Calculated properties

r²SCAN+rVV10 gives a bilayer of MoSiGeN4 (N-Si-N-Mo-N-Ge-N from the bottom) with its upper layer shifted 5/6 of the cell's long diagonal from AbBcBbA AcCbCcA stacking (sites lettered from the bottom, anions in capitals, AbBcBbA BaAcAaB is at 1/3) (remark: not checked against measurements) an E_rel (reference: AbBcBbA BaAcAaB stacking) of 67.82 meV per unit cell, a perpendicular distance between facing atomic planes of neighbouring layers of 3.218 Å and a ΔV (top vacuum − bottom vacuum) of -1045.1 mV.